Simulation summary

When Hg2BOF3 (space group Pm) is calculated with r2SCAN+rVV10, the net magnetic moment μ is 0.00 Bohr magnetons per atom.